Computed values

When Cd30SnSe24S8(111) surface in P-43m is calculated with r²SCAN+rVV10 (remark: may be polar), the surface energy per unit area is 0.8 J/m2.
When CoIrP4 in P21 is calculated with r²SCAN, the magnetization M is 0.0 μ_B/atom.
We ran HSE on Ca3CdO4 in I4/mmm and found that its ΔE_f is -2.5 eV/atom.
When V2SiO4 in Fd-3m is calculated with r²SCAN+U, the surface oxygen vacancy formation energy is 4.92 eV.